Calculated properties

formula & system & functional & remark & result \\
\hline
fluorite-type PtGa$_2$ & averaged over orientations, single crystal with fully diffuse surfaces & RPBE + a Boltzmann size-effect model & not checked against measurements; its bulk resistivity comes from a calculation that missed its lab check & square-wire resistivity at 295 K (5 nm wide) 29.9 μΩ cm; square-wire resistivity at 295 K (10 nm wide) 21.5 μΩ cm; square-wire resistivity at 295 K (20 nm wide) 17.4 μΩ cm; square-wire resistivity at 295 K (50 nm wide) 15.1 μΩ cm \\
zinc monoxide (ZnO) & N atom occupying an O lattice site complexed with a N atom occupying an O lattice site (N$_{\mathrm{O}}$–N$_{\mathrm{O}}$), charge +2, C1 symmetry & RPBE at r2SCAN's lattice & the structure may be metastable in r2SCAN; the structure changed as it relaxed & bond length N-N (at the defect) 1.126 Å \\
reaction MoHCp(CO)3* + H* → MoCp(CO)3* + H2* on Mo(110) & - & r2SCAN+rVV10//rev-vdW-DF2 & this method puts whole depositions too far uphill & reaction energy (each species adsorbed separately) -0.07 eV \\
gas-phase dissociative ionization e⁻ + Mg(NH2)(OtBu) → Mg(NH2)⁺ + OtBu + 2 e⁻ & - & r2SCAN-D4//ωB97X-D3(BJ) & not checked against measurements & thermochemical threshold energy at 0 K 11.11 eV \\
4H-carborundum & Ni atom occupying a Si lattice site (Ni$_{\mathrm{Si}}$), 4H polytype, charge 0, spin 1, on the hexagonal site of Si, about Cs symmetry, nucleus: Si with 4 C at 1.87 to 1.89 Å, 3.11 Å from the atom with the most spin, mean of 2 alike & HSE06 & the isotropic part lacks core polarization & isotropic ²⁹Si hyperfine coupling a -7.93 MHz; axial ²⁹Si hyperfine coupling b (A∥ = a + 2b) -0.77 MHz \\
pseudomorphic Mo film on W(100) & - & r2SCAN+rVV10 & this method missed its lab check on wetting; the slab's magnetism may be an artefact & energy per atom to add monolayer 1 from the unstrained bulk metal (negative if it wets) -0.55 eV; energy per atom to add monolayer 2 from the unstrained bulk metal -0.01 eV; energy per atom to add monolayer 3 from the unstrained bulk metal -0.03 eV; change in surface energy from the first monolayer, against the bulk metal -0.88 J/m²; binding energy per atom of the first monolayer against free atoms (positive if bound) 6.54 eV; energy per atom to bury the first monolayer under the substrate's top layer 0.50 eV \\
intermediate in the gas-phase ligand-exchange reaction HfCl$_4$ + Al(CH$_3$)$_3$ → Hf(CH$_3$)Cl$_3$ + Al(CH$_3$)$_2$Cl & singlet, with both the old and the new bonds & ωB97X-D3(BJ) & - & Hf-Cl distance (bond that the reaction breaks) 2.60 Å; Hf-Cl Mayer bond order (bond that the reaction breaks) 0.51; Al-C distance (bond that the reaction breaks) 2.01 Å; Al-C Mayer bond order (bond that the reaction breaks) 0.79; Hf-C distance (bond that the reaction forms) 2.58 Å; Hf-C Mayer bond order (bond that the reaction forms) 0.39 \\
Σ93 (825)[11-2] symmetric tilt grain boundary in fcc Cu & - & PBEsol & the same calculation in r2SCAN missed its lab check & grain boundary energy 0.940 J/m² \\
amorphous multicomponent oxide with In, Ga and Zn cations in a mole ratio of 5:1:3 & O atom (bonded to 2 Ga and 2 Zn at 1.87 to 2.27 Å), defect-free, quenched sample 2 & r2SCAN with semicore states & such values missed their lab check; a learned potential made the glass & quadrupole coupling C_Q of ¹⁷O 3.24 MHz \\
w-AlN:Y with Y at 16.7% of cation sites, filling adjacent (0001) cation layers successively & stress-free, Al40Y8N48 cell & r2SCAN+rVV10 & - & longitudinal sound speed along c at open circuit 9.44 km/s \\
Si(nPr)Cl3 adsorbed on amorphous HfO2 with 6.7 OH per nm² & coverage 0.84 per nm², intact & HSE06-D3//r2SCAN+rVV10 & not checked against measurements; one small patch, and a learned potential made the glass; at best metastable, as a reacted form is lower in r2SCAN+rVV10 & adsorption energy (negative if bound) -1.19 eV \\
amorphous Al2O3 with 7.2 OH per nm², carrying the product of MoF6 → MoF5* + F* (with one of the surface's O pulled off it and onto the Mo in the product's settled form, so that the unit has no bond to the surface) & reaction MoOF5* + H2 → MoHOF4* + HF, 1.11 nm² cell, gas at 10 Pa & transition-state theory on rev-vdW-DF2//r2SCAN+rVV10 & not checked against measurements; one patch of a glass that a learned potential made; the precursor's own reaction is doubtful; the slab has a lower form & Arrhenius activation energy of the reaction from the adsorbed state (250 °C) 1.62 eV; log10 of the rate constant of the reaction from the adsorbed state in s⁻¹ (250 °C) -4.7; log10 of the reverse rate constant in s⁻¹ (250 °C) 4.5; Arrhenius activation energy of desorption of the gaseous product (250 °C) 0.49 eV; log10 of the rate constant of desorption of the gaseous product in s⁻¹ (250 °C) 11.0; log10 of the reaction probability per collision (250 °C) -18.3 \\